Computed values

Crystal, Space group, Case, Theory, Average transverse strain [%]
Y3Al2, P42/mnm, -1.2% uniaxial strain along [001], DFT (PBE), 0.339